HSE06 run on BaMgBiF (P4/nmm) finished: formation energy = -2.03 eV/atom
r2SCAN run on ZnSiO3 (Pnma, no. 62) finished: density = 5.673 g/cm³, mean distance to the nearest neighbour = 1.832 Å, lattice constant a = 4.915 Å, lattice constant b = 6.993 Å, lattice constant c = 4.819 Å, mean distance from the Si site to its 6 nearest neighbours = 1.802 Å; vs lab value: ZnSiO3 (amorphous): density 3.86 g/cm³ (glass)